At the r²SCAN level, BaSr3SbBr5 (Imm2) (-0.8% biaxial strain in the (010) plane) shows an elastic strain energy of 0.807 meV/atom and an average in-plane stress (tensile positive) of -0.432 GPa. According to SevenNet-0 (machine-learned potential), HfZrPd3Ag (Imm2) has an incompressibility of 146 GPa. According to PET-OMAD-S (machine-learned potential), KSnH (Ama2) (-2% biaxial strain in the (001) plane) has an average volume per atom of 26.0 Å³ per atom. At the WC level, Mg<sub>2</sub>Pt (C2/c) shows a theoretical bandgap energy of 0.00 eV. At the AM05 level, YZrAl<sub>4</sub> (F-43m) shows a theoretical bandgap energy of 0.00 eV. According to MACE-MPA-0 (machine-learned potential), CaAl<sub>2</sub>O<sub>4</sub> (P6<sub>3</sub>22) (remark: without LO-TO splitting) has a highest phonon wavenumber at q = 0 (without LO–TO splitting) of 1051 cm^-1. At the r²SCAN level, In<sub>3</sub>AlAsSb<sub>3</sub> (Pm) shows a heat of formation of -0.27 eV/atom. According to DFT-LDA, Ga<sub>7</sub>P<sub>3</sub>As<sub>3</sub>Sb (R3m) (remark: doubtful: it includes the strain energy of another functional's geometry) has a heat of formation of -0.31 eV/atom. At the r²SCAN level, In4P2AsSb (P3m1) shows a calculated density of 5.197 g/cc, a nearest-neighbor distance averaged over all atoms of 2.609 Å, a cell parameter a of 4.313 Å, a c-axis length of 14.23 Å and an average In-site bond length (4 nearest neighbors) of 2.653 Å. According to PET-MAD-S 1.6 (machine-learned potential), Pb3STeSe (Cmcm) has a highest Γ-point phonon frequency of the simulation cell of 170.7 cm^-1. According to mBJ, SnPb3Cl8 (Cm) (remark: doubtful) has a hole effective mass m<sub>h</sub>* harmonically averaged over directions of 3.506 m_0. At the GGA-PBEsol level, ilmenite-type ZnGeO3 (R-3) shows an elastic stiffness c44 of 26.22 GPa, a highest Γ-point phonon frequency of the simulation cell of 675.6 cm^-1, a Poisson's ratio (Voigt–Reuss–Hill average) of 0.363, a longitudinal sound speed in the polycrystalline material of 6.468 km/s, a transverse elastic wave velocity in the polycrystal of 3.001 km/s and a Debye temperature from elastic constants of 467.9 K.